Task: estimate the LDA result for orthorhombic Sc6Zn2Cd3Si (scandium zinc cadmium silicide) (Amm2) (remark: doubtful: it includes the strain energy of another functional's geometry).
Answer: energy of mixing from Sc6Zn5Si and Sc6Cd5Si in the Cmmm structure 22.74 meV/atom